gaseous n-C4F9⁻, singlet, anion of: nonafluorobutyl radical
functional: ωB97X-D3(BJ)
ZPE: 1.297 eV

an O vacancy holding two H in amorphous In-Zn oxide (In:Zn = 1:3), 7 sampled sites that can trap electrons, Fermi level at the conduction band minimum
functional: HSE06 (relaxed in HSE06)
remark: a learned potential made the glass; not checked against measurements
fraction of sites for which q = +2 is the stable charge state: 100 %